## fully NH-covered TiN(111), with NH on the N sites that continue the bulk lattice, F atom (bonded to Ti of the surface) of adsorbed atomic F, θ = 1.08 nm⁻²
r2SCAN ΔSCF on r2SCAN+rVV10 geometries results
remark: not checked against measurements; an idealized termination; a bond of the surface opens; the hole is probably overscreened in this small cell
F 1s binding energy shift relative to F bonded to H in gas-phase HF (work function of the adsorbate-free surface added): -6.20 eV
F 1s BE shift due to final-state effects, referenced to F bound to H in HF vapor (WF of the adsorbate-free surface added to the BE): -4.58 eV

## amorphous oxide of Ga and Zn in the atomic ratio 1:1, O atom (bonded to 3 Ga at 1.87 to 1.89 Å), defect-free quenched configuration #6
LAK on r2SCAN geometries results
remark: such values missed their lab check; a learned potential made the glass
oxygen-17 quadrupolar coupling C_Q: 5.01 MHz

## rutile TiO2 in P42/mnm, Pt on Ti's site, charge 0, atom: O with 2 Ti at 1.95 to 1.96 Å and 1 Pt at 1.98 Å, 2.0 Å from the defect
HSE06 ΔSCF on r2SCAN geometries results
remark: such values missed their lab check
O 1s binding energy shift with respect to the pristine bulk: 0.33 eV

## the gas-phase reaction AlMeCl2(OH2) → AlMeCl2 + H2O
a collision-limit estimate on r2SCAN-D4//PBE0-D3(BJ) results
remark: not checked against measurements
log₁₀ of the upper-bound high-pressure-limit rate coefficient in s⁻¹ at 200 °C: 6.5
log₁₀ of the upper-bound high-pressure-limit rate coefficient in s⁻¹ at 300 °C: 8.4
log₁₀ of the upper-bound high-pressure-limit rate coefficient in s⁻¹ at 400 °C: 9.7

## oxygen vacancy with incorporated hydrogen near the interface of amorphous HfO₂ on amorphous SiO₂, model 2, in the amorphous HfO₂, 0.3 Å away from interface 1
HSE results
remark: one site in one model; a lower structure may be missing; the passivant doesn't stay bonded at the defect; an unsure charge correction; not checked against measurements
binding energy versus interstitial H 3.9 Å into amorphous SiO₂, positive if bound, p-type limit with EF at the a-HfO₂ VBM: -0.08 eV

## Al₈As₇Sb in F-43m, cubic, tin at the antimony position (Sn_Sb), alloy with an ordered atomic arrangement
HSE results
remark: a lower state may be missing; a further charge may be stable; not checked against measurements
lowest charge state that is stable: -1 e

## hydroxylated monoclinic ZrO2(-111), with 4.5 bridging OH per nm², surface O atom (bonded to 3 Zr, and to Si of the adsorbate; 0.6 Å below the adsorbate-free surface's top heavy atom) beside intact adsorbed Si2Cl6, coverage 0.75 per nm²
r2SCAN on r2SCAN+rVV10 geometries results
remark: partly dissociated, with a bond stretched by over 18%; a bond of the surface opens
ground-state partial charge on O from Bader analysis: -1.52 e
Bader charge on O in the core-hole state, including the charge of the hole: -0.92 e

## cassiterite (tin dioxide), antimony–zinc defect pair (Sb_Sn–Zn_Sn), charge 0, spin 1/2, about Cs symmetry, nucleus: Sn with 6 O at 2.02 to 2.10 Å, 4.8 Å from the atom with the most spin, mean of 2 alike
DD-PBE0 on HSE06 geometries results
remark: the isotropic part lacks core polarization
¹¹⁹Sn isotropic hyperfine parameter: 12.5 MHz
axial component b of the tin-119 hyperfine tensor (A∥ = A_iso + 2b): -0.86 MHz

## VSi2 in P6222, F trapped at a vacancy of Si, F next to 2 V and 4 Si, including the vacancy's formation, F taken from HF with release of H2, removed Si referred to the pure element
PBEsol on rescaled r2SCAN geometries results
remark: not checked against measurements
energy of solution ΔE_sol (ZPE not included): 3.70 eV
solution energy with zero-point vibrational energy (ZPVE) evaluated at the r2SCAN level: 3.64 eV

## the reaction Ir(EtCp)(chd)* → Ir(EtCp)* + chd* on Ir(111) precovered with 7.4 O per nm², 1.61 nm² cell, chd: 1,3-cyclohexadiene
optB88-vdW//rev-vdW-DF2 results
remark: the same calculation in rev-vdW-DF2 missed its lab check on clean surfaces' barriers; any barrier to entering the layer is left out; DFT didn't follow the whole path
TS energy vs. gas-phase reactant: -0.30 eV

## R3m-structured InGaZnO₄ with 7.7×10²⁰ W atoms per cubic centimeter in place of 6.25% of its Zn atoms, Ga and Zn each in their own layers, supercell of neutral dopants, lattice constants from undoped r2SCAN, 3m dopant site, SOC not included
r²SCAN results
remark: not checked against measurements
shift of the valence band maximum on doping, referenced to the host atomic cores: -0.083 eV
band-unfolding weight of the VBM state: 77 %
W character of the VBM: 0.2 %
exchange splitting of the valence band maximum (minority minus majority spin): 0.002 eV
CBM shift upon doping, with host-core alignment: -0.050 eV
spectral weight PKm(k) of the conduction band edge state: 99 %

## H-terminated Si(100)-(2×1) (one H per dimer atom), band of the skeletal bend at N bonded to two C and Mo (mixed with the skeletal bend at Mo bonded to three N and Si; Mo-N stretch of N bonded to two C and Mo; one mode per cell) at the reacting site after the step Si-H* + Mo(NtBu)2(NMe2)2 → Si-Mo(NtBu)2(NMe2)* + HNMe2, slab model with a cell area of 1.2 nm²
r2SCAN+rVV10 results
remark: the product may have lower forms; less sure, as it couples to atoms that were held
contribution of the assigned motion to the band: 22 %

## 4H-silicon carbide, germanium–vacancy defect pair (Ge_Si–V_C), on a hexagonal Si lattice site and a quasi-cubic C lattice site, total spin moment 0 μB in the +2 charge state and 1 μB in the +1 charge state
HSE results
ε(+2/+1) − Ev: 1.65 eV
Ec − ε(+2/+1): 1.49 eV

## NbC in Fm-3m, Be migration by the vacancy mechanism, on Nb's site, paired with a vacancy of Nb
RPBE on r2SCAN geometries results
remark: not checked against measurements; the ideal crystal is unstable in this method; activation energies built on it missed their lab check
activation energy for migration in three dimensions: 2.94 eV
energy of the highest solute–vacancy exchange transition state above the lowest-energy solute–vacancy pair: 1.80 eV

## oxygen vacancy near the HfO₂/Si(001) interface, 1.1 Å into the amorphous HfO2 from interface 1, the upper (001) face of Si against HfO2, total charge 0, reaction: the O vacancy + H2 → 2 H on its cations
r2SCAN+rVV10 + transition-state theory with a kT/h prefactor results
remark: one path at one site in one model; the bonds that change differ from those named; more than one step, with one saddle converged; not checked against measurements
base-10 logarithm of the reverse rate constant (s⁻¹) including zero-point energy at 125 °C: 0.8
base-10 logarithm of the reverse rate constant (s⁻¹) including zero-point energy at 400 °C: 6.0

## Cu in Fm-3m, Co-B pair (Co on Cu's site and interstitial B), 108-site supercell, 4.04 Å apart, sharing 1 host neighbour, B beside 6 Cu
RPBE on rescaled r2SCAN geometries results
remark: not checked against measurements; the lone B has another site of nearly the same energy
binding energy (positive for attraction): 0.028 eV